Compound & Method & Remark & Log10 of the rate constant in cm³ molecule⁻¹ s⁻¹ (100 °C, high-pressure limit) & Log10 of the rate constant in cm³ molecule⁻¹ s⁻¹ (200 °C, high-pressure limit) & Log10 of the rate constant in cm³ molecule⁻¹ s⁻¹ (300 °C, high-pressure limit) & Log10 of the rate constant in cm³ molecule⁻¹ s⁻¹ (400 °C, high-pressure limit) \\
\hline
protonolysis reaction IrCl(CO)3(g) + HI(g) → IrI(CO)3(g) + HCl(g) & transition-state theory with Eckart tunneling on CCSD(T)//ωB97X-D3(BJ) & the same calculation in ωB97M-V missed its lab check on rates; its basis overbinds saddles with such heavy atoms, so the barrier is probably too low & -16.9 & -16.2 & -15.7 & -15.3 \\